CuScSe2 in #123 by DFT (PBEsol) => D_calc 5.918 g/cm3, mean nearest-neighbour distance 2.647 Å, length of lattice vector a 3.758 Å, unit-cell edge length c 5.294 Å, average of the 6 shortest interatomic distances from the Cu site 2.654 Å [lab value: CuScSe2 (trigonal, P-3): density = 5.39 g/cm³ (X-ray)]
CaHOI in #186, at 1.5 GPa by hybrid DFT (HSE06) => calculated energy band gap 4.5 eV
sodium wolframate in #227 by DFT (r2SCAN) => E_form -2.4 eV per atom [lab value: formation enthalpy = -1547 kJ/mol, or -2.291 eV/atom]
MgAlPSe in #160 by DFT (r2SCAN) => hole eff. mass (directional harmonic avg.) 0.408 m0
TlSbF4 in #5 by revTPSS => calculated Eg (direct) 4.403 eV
Ra3SrSe4 in Cmmm by PET-MAD-S 1.6 (machine-learned potential) => Voigt–Reuss–Hill shear modulus 21.48 GPa, VRH Young's modulus 52.79 GPa, Poisson's ratio (Hill) 0.228, longitudinal wave speed cL in a polycrystal 3.205 km/s, polycrystalline shear wave velocity 1.902 km/s, ΘD (elastic) 186.8 K
NaBiTe2 in #166 by TPSS => average volume per atom 33 Å^3/atom
Cu2Ag2Al in #139 by DFT (PBEsol) => min. optical phonon freq. at Γ (imag. as negative) 104.2 cm⁻¹
Mg2LiInS4 in #121 by r2SCAN+D4 => hole eff. mass (directional harmonic avg.) 0.688 m0
AuSn2 in R-3m, +2.25% shear strain between [11-20] and [0001] by optB88-vdW => min. optical phonon freq. at Γ (imag. as negative) 81.27 cm⁻¹
BaIn2 in #191 by DFT (r2SCAN) (remark: without LO-TO splitting) => top zone-centre optical mode 157 cm⁻¹
SrCaNCl in R-3m by DFT (LDA) (remark: doubtful) => hole eff. mass (directional harmonic avg.) 2.139 m0
SnSi2CGe2 in I-4m2 by hybrid DFT (HSE06) (remark: without LO-TO splitting) => top zone-centre optical mode 560 cm⁻¹
Ba2SrSnSe3S in #6 by hybrid DFT (HSE06) (remark: without LO-TO splitting) => top zone-centre optical mode 198 cm⁻¹
Li2Cu in #139, on the lattice of Ag2Cu by hybrid DFT (HSE06) => density of electronic states g(E) within roughly 0.2 eV on either side of the Fermi level 0.347 states/eV per atom, average electron speed at the Fermi level 7.774 10⁵ m/s
LaZnAl in #129 by HISS => density of electronic states g(E) within roughly 0.2 eV on either side of the Fermi level 0.630 states/eV per atom